First-principles data

2H-NbS₂ (P6₃/mmc), neutral boron interstitial, 24-atom host supercell, Nb-rich regime; PET-MAD-S 1.6 (machine-learned potential) (remark: doubtful: it includes the strain energy of another functional's geometry); formation energy E_f -0.2 eV
PbSiCSn (Pmm2), sheet, 2 layers; rev-vdW-DF2; cleavage energy Ecl 0.3 J/m2